Calculated properties

We ran r2SCAN+rVV10 on the reaction SiHCl3(g) → SiHCl2* + Cl* (dissociative adsorption; SiHCl2 goes to the P atom and Cl to the Si atom) at the two atoms of one dimer (bare Si and bare P) on otherwise H-covered Si(001) with a (2×1) reconstruction (2.36 nm² cell) (remark: the saddle covers only part of the step) and found that its TS distance between the Si and P atoms that become bonded is 2.44 Å, its TS distance between the Cl and Si atoms that become bonded is 3.32 Å, its d(Si–Cl) at the TS (bond cleaved) is 2.18 Å and its lower bound on the imaginary frequency of the transition state is 44 cm⁻¹.